DFT results

The (110) surface of AgC2Rb (space group P4/mmm) (18.9 Å film) was studied in BLYP, where its CBM depth below vacuum equals 2.21 eV. Within HSE, the (010) surface of CaCuTe3Y (space group P2_1/m) (4.2 Å film) is found to have a CBM depth below vacuum of 3.20 eV. The (100) surface of Br2Cs (space group I4/mmm) (12.2 Å film) was studied in r²SCAN, where its CBM depth below vacuum equals 4.00 eV. The (001) surface of Rb4KF5 (space group I4/m) (11.1 Å film) was studied in r²SCAN, where its CBM depth below vacuum equals 0.30 eV. Within HSE, the (100) surface of ScB4 (space group P4/mbm) (3.5 Å film) (remark: doubtful) is found to have a CBM depth below vacuum of 4.14 eV. Within r²SCAN, the (10-10) surface of ordered Si0.5Sn0.5 (space group P-3m1) (3.7 Å film, hydrogen-capped) is found to have a CBM depth below vacuum of 3.24 eV. Within WC, Pt-site Rh (site 3 of 3) in a sheet of Pt3S2Se6V (16.7% Rh) is found to have a CBM depth below vacuum of 5.17 eV. The (100) surface of AgK2Se4V (space group Fddd) (4.4 Å film) was studied in GGA-PBEsol, where its CBM depth below vacuum equals 3.83 eV. Within HSEsol, the (010) surface of BeCs2O2 (space group C2/m) (5.9 Å film) is found to have a CBM depth below vacuum of 0.76 eV. Within r²SCAN, the (100) surface of SiS2 (space group Pna21) (11.7 Å film) is found to have a CBM depth below vacuum of 4.89 eV. A 2D sheet of CaClO (space group C2/m) (2 layers) was studied in HSE06+D3, where its CBM depth below vacuum equals 3.25 eV. Within r²SCAN, the (11-20) surface of ordered AlAs0.5Sb0.5 (space group P3m1) (10.4 Å film) is found to have a CBM depth below vacuum of 3.79 eV. Within sX-LDA, a sheet of Mo2Te3Se (remark: doubtful) is found to have a CBM depth below vacuum of 3.83 eV. Within HSE, the (110) surface of cubic BaF2 (space group Fm-3m) (4.3 Å film) is found to have a CBM depth below vacuum of 0.74 eV. The (010) surface of Cu2S3Sn (space group Fdd2) (17.1 Å film) was studied in HSE, where its CBM depth below vacuum equals 4.73 eV. Within r²SCAN, the (100) surface of AsGdOZn (space group P4/nmm) (3.9 Å film) is found to have a CBM depth below vacuum of 3.13 eV. A neutral Sb-on-Sc antisite (site 1 of 2) in a sheet of Sc2Bi2Sb2Te9 (30-atom cell) was studied in LDA (remark: doubtful), where its CBM depth below vacuum equals 4.53 eV. Within r²SCAN, the (110) surface of F8NiY2 (space group C2/m) (5.5 Å film) is found to have a CBM depth below vacuum of 2.31 eV. Within r²SCAN, the (11-20) surface of KO2Tl (space group R-3m) (6.9 Å film) is found to have a CBM depth below vacuum of 3.12 eV. Within r²SCAN, the (11-20) surface of ordered LaAs0.5Sb0.5 (space group P6_3/mmc) (11.0 Å film) is found to have a CBM depth below vacuum of 3.47 eV. The (100) surface of Ge3N4O3Y2 (space group P-42_1m) (11.7 Å film) was studied in HSEsol, where its CBM depth below vacuum equals 2.83 eV. A (100) film of InAlO3 (about 10 Å thick (on the ordered crystal's own axes)) was studied in HSE, where its CBM depth below vacuum equals 4.43 eV. A 2D sheet of SeSi2 was studied in optPBE-vdW, where its CBM depth below vacuum equals 4.74 eV. Within HSE, the (100) surface of BeZn4Se3Te2 (space group Imm2) (4.0 Å film) is found to have a CBM depth below vacuum of 2.91 eV. Within GGA-PBEsol, the (110) surface of CaV3O8 (space group C2/m) (4.7 Å film) is found to have a CBM depth below vacuum of 5.62 eV. Within LDA, the (11-20) surface of CaAg2Se2 (space group P-3m1) (8.6 Å film) is found to have a CBM depth below vacuum of 4.25 eV. Within HSE03, the (100) surface of matlockite-type ClGdO (9.7 Å film) is found to have a CBM depth below vacuum of 1.38 eV. Within HSE, the (010) surface of S3SbY (space group P2_1/m) (6.1 Å film) is found to have a CBM depth below vacuum of 4.12 eV. Within GGA-PBEsol, the (11-20) surface of ClHNiO (space group P6_3mc) (5.0 Å film) is found to have a CBM depth below vacuum of 5.83 eV. A 2D sheet of Br2CY2 (space group R-3m) (2 layers) was studied in r2SCAN+D3(BJ), where its CBM depth below vacuum equals 4.68 eV. Neutral Pd on the Se site (3-fold site) in a sheet of Pd2Se3 (20-atom cell) was studied in HISS, where its CBM depth below vacuum equals 4.60 eV. Within N12, a 2D sheet of GaInSe3 (space group Cmc2_1) (1 layer) is found to have a CBM depth below vacuum of 4.51 eV.